When Eu3CdO4 in Pm-3m is calculated with MACE-MPA-0 (machine-learned potential), the lowest Γ-point phonon frequency excluding acoustic modes (imaginary reported as negative) is 85.14 cm-1. When BaCdPF in P4/nmm (+4.5% biaxial strain in the (001) plane) is calculated with DFT-LDA, the lowest Γ-point phonon frequency excluding acoustic modes (imaginary reported as negative) is 58.45 cm-1. When TiCr2Ga6 in C222, orthorhombic is calculated with SevenNet-l3i5 (machine-learned potential), the lowest Γ-point phonon frequency excluding acoustic modes (imaginary reported as negative) is 48.26 cm-1. When Ru2NiCu in Cm is calculated with PET-OMat-S (machine-learned potential), the lowest Γ-point phonon frequency excluding acoustic modes (imaginary reported as negative) is 119.6 cm-1. When ZrTiN2 in P4/mmm, tetragonal (pressurized to 1.5 GPa) is calculated with DFT (r2SCAN), the lowest Γ-point phonon frequency excluding acoustic modes (imaginary reported as negative) is 226.7 cm-1. We ran DFT (PBE) on rorisite (CaFCl) in P4/nmm, tetragonal and found that its lowest Γ-point phonon frequency excluding acoustic modes (imaginary reported as negative) is 123.7 cm-1, its average ε_∞ is 3.019, its direction-averaged n(0) is 1.738 and its extraordinary minus ordinary refractive index is -0.031. When CaFCl (P4/nmm) is measured, the refractive index is 1.635 (rorisite, at 589 nm, along c). When KNa5S6 in Amm2, orthorhombic is calculated with PET-MAD-S 1.6 (machine-learned potential), the lowest Γ-point phonon frequency excluding acoustic modes (imaginary reported as negative) is 51.93 cm-1. We ran DFT-LDA on half-Heusler YPtBi and found that its lowest Γ-point phonon frequency excluding acoustic modes (imaginary reported as negative) is 125.1 cm-1. When TiAl3-type TaGa3 is calculated with DFT (PBE), the lowest Γ-point phonon frequency excluding acoustic modes (imaginary reported as negative) is 99.29 cm-1. We ran PET-OMat-S (machine-learned potential) on CoCu3 in R-3m and found that its lowest Γ-point phonon frequency excluding acoustic modes (imaginary reported as negative) is 83.62 cm-1. We ran DFT (PBEsol) on GeSi3 in R3m, rhombohedral (-1.5% (0001) biaxial strain) and found that its lowest Γ-point phonon frequency excluding acoustic modes (imaginary reported as negative) is 89.38 cm-1. When HfZr2TiO8 in I-42m, tetragonal (-1% (110) biaxial strain) is calculated with DFT (PBEsol), the lowest Γ-point phonon frequency excluding acoustic modes (imaginary reported as negative) is 88.30 cm-1.